Computed values

Q: What does rev-vdW-DF2 with spin-orbit coupling give for the 2D heterojunction of monolayer WSe2 and polar α-In2Se3-structured monolayer Ga2Se3 ((2×2)/(√3×√3)R30° supercell, polar layer strained to match, polarization pointing toward WSe2 on its tetrahedral side) (remark: not checked against measurements)?
A: The valence band offset (WSe2's edge minus the polar layer's) is 0.014 eV and the valence band edge of WSe2 relative to the vacuum below the polar layer is -6.150 eV.